pristine ruthenium (10-10) surface, recoil ejection of Ru from the surface, out-of-plane outward kick to the highest-lying Ru, surface bonds 8 Ru-Ru, 0.92 nm² cell, T 0 K by r2SCAN molecular dynamics (remark: this method missed its lab check on differences between elements' cohesive energies; r2SCAN probably overstates the slab's magnetism; from the kinematics of one elastic head-on hit from behind, so not a sputtering threshold) => minimum He projectile energy E_min for the threshold recoil 54.4 eV, minimum Ne projectile energy E_min for the threshold recoil 14.4 eV, minimum Ar projectile energy E_min for the threshold recoil 9.81 eV, minimum Kr projectile energy E_min for the threshold recoil 8.04 eV, minimum Xe projectile energy E_min for the threshold recoil 8.11 eV, electron energy at which the maximum energy transfer T_max equals the threshold recoil energy 287 keV
rearranged form of fluorinated wurtzite ZnO(10-10), with F, recoil ejection of Zn from the surface, Zn pushed directly away from the surface along its normal, 4 Zn-F and 1 Zn-O bonds holding it, 1.34 Å beneath the uppermost atom, 1.34 nm² cell at 0 K by r2SCAN molecular dynamics (remark: not checked against measurements; may be off, as the trajectory didn't conserve energy well; it passes close to another atom; from the kinematics of one elastic head-on hit from behind, so not a sputtering threshold) => minimum He projectile energy E_min for the threshold recoil 22.0 eV, minimum Ne projectile energy E_min for the threshold recoil 6.64 eV, minimum Ar projectile energy E_min for the threshold recoil 5.08 eV, minimum Kr projectile energy E_min for the threshold recoil 4.86 eV, minimum Xe projectile energy E_min for the threshold recoil 5.39 eV, electron energy at which the maximum energy transfer T_max equals the threshold recoil energy 127 keV
initially bare amorphous InGaZnO4, with O replaced by 2 F at 0.9 per nm², recoil ejection of F from the surface, kick along the outward normal to the F atom, which has 1 F-In and 1 F-Ga bonds to the surface and is outermost, 1.16 nm² cell at 0 K by r2SCAN molecular dynamics (remark: not checked against measurements; a learned potential made the glass; from the kinematics of one elastic head-on hit from behind, so not a sputtering threshold) => minimum He projectile energy E_min for the threshold recoil 11.0 eV, minimum Ne projectile energy E_min for the threshold recoil 6.36 eV, minimum Ar projectile energy E_min for the threshold recoil 7.27 eV, minimum Kr projectile energy E_min for the threshold recoil 10.5 eV, minimum Xe projectile energy E_min for the threshold recoil 14.4 eV, electron energy at which the maximum energy transfer T_max equals the threshold recoil energy 52.3 keV
fluorinated MgO(111), with 13.1 bridging F per nm², recoil ejection of O from the surface, 0.91 nm² slab at 0 K, O launched along the outward normal from 2.18 Å below the top atom, 6 bonds to substrate Mg by r2SCAN molecular dynamics (remark: not checked against measurements; it probably has to squeeze past another atom; from the kinematics of one elastic head-on hit from behind, so not a sputtering threshold) => minimum He projectile energy E_min for the threshold recoil 34.8 eV, minimum Ne projectile energy E_min for the threshold recoil 22.6 eV, minimum Ar projectile energy E_min for the threshold recoil 27.3 eV, minimum Kr projectile energy E_min for the threshold recoil 41.4 eV, minimum Xe projectile energy E_min for the threshold recoil 57.6 eV, electron energy at which the maximum energy transfer T_max equals the threshold recoil energy 143 keV
initially bare Ge(100), with buckled dimers (p(2×2)), then modified (added F: 15.6 per nm²), recoil ejection of F from the surface, kick along the outward normal to the F atom, which has 1 F-Ge bond to the surface and is outermost, 1.28 nm² cell at 0 K by r2SCAN molecular dynamics (remark: this method missed its lab check on differences between elements' cohesive energies; from the kinematics of one elastic head-on hit from behind, so not a sputtering threshold) => minimum He projectile energy E_min for the threshold recoil 11.1 eV, minimum Ne projectile energy E_min for the threshold recoil 6.41 eV, minimum Ar projectile energy E_min for the threshold recoil 7.33 eV, minimum Kr projectile energy E_min for the threshold recoil 10.6 eV, minimum Xe projectile energy E_min for the threshold recoil 14.5 eV, electron energy at which the maximum energy transfer T_max equals the threshold recoil energy 52.7 keV
(111)-oriented aluminum with 7.3 × 10¹⁴ oxygen atoms/cm² added to its bare surface, recoil ejection of O from the surface, momentum imparted along the outward normal to the topmost atom, O, held to the surface by 3 O-Al bonds, 0.83 nm² surface cell at 0 K by r2SCAN molecular dynamics (remark: this method missed its lab check on differences between elements' cohesive energies; from the kinematics of one elastic head-on hit from behind, so not a sputtering threshold) => minimum He projectile energy E_min for the threshold recoil 16.2 eV, minimum Ne projectile energy E_min for the threshold recoil 10.5 eV, minimum Ar projectile energy E_min for the threshold recoil 12.7 eV, minimum Kr projectile energy E_min for the threshold recoil 19.2 eV, minimum Xe projectile energy E_min for the threshold recoil 26.7 eV, electron energy at which the maximum energy transfer T_max equals the threshold recoil energy 70.6 keV